{"compound": "Bi3SbSeTe5", "space_group": "Pm", "system": "+1% biaxial strain in the (001) plane", "method": "MACE-MPA-0+D3(BJ) (machine-learned potential)", "average volume per atom [Å³ per atom]": 33}
{"compound": "SnZrSr2O6", "space_group": "Pmm2", "method": "SevenNet-l3i5 (machine-learned potential)", "average volume per atom [Å³ per atom]": 14}
{"compound": "V2Sc", "space_group": "P6/mmm", "method": "DFT-PBEsol", "average volume per atom [Å³ per atom]": 16}
{"compound": "ordered Cd0.5Zn0.5Te", "space_group": "Fdd2", "method": "DFT-PBEsol", "average volume per atom [Å³ per atom]": 31}